Simulation summary

Within ωB97M-V/C-PCM//B3LYP-D4, the cleavage of the Ge–O bond by aqueous H₂PO₄⁻ in the Ge(OH)₃-OGe(OH)₃ cluster model of GeO₂ (3 added explicit waters, c(etchant) = 1 mol/L, along the associative path) (remark: this method missed its lab check) is found to have a ΔG of the reactant complex vs. separated reactants (25 °C) of -28.4 kJ/mol, a G(TS1) − G(separated reactants) for Ge–O formation at 25 °C of -10.7 kJ/mol, a Gibbs free energy at 25 °C of adduct intermediate Int1 referenced to the infinitely separated reactants of -31.5 kJ/mol, a Gibbs energy ΔG of transition state 2 (transfer of hydrogen) relative to the infinitely separated reactants at 25 °C of 13.8 kJ/mol, a relative free energy at 25 °C of the adduct formed as the second intermediate, with the sum of the isolated reactants set to zero of 0.7 kJ/mol and a product-complex free energy at 25 °C, referenced to the free reactants of -10.6 kJ/mol.